Simulation summary

Crystal, System, Functional, Remark, "d_min(O–Rh), adsorbate O to surface Rh [Å]", "d_min(C–Rh), adsorbate C to surface Rh [Å]", Internal O-C bond length of the adsorbate [Å], Longest C–C bond in the adsorbed species [Å]
cyclo[CH(O)CHCHCHCH] adsorbed on Rh(111) precovered with 9.9 O per nm², 1.01 nm² cell, rev-vdW-DF2, "the layer rearranges into a higher form than its reference, and a lower one may exist; the search may have missed a lower arrangement of the layer", 1.97, 2.22, 1.38, 1.53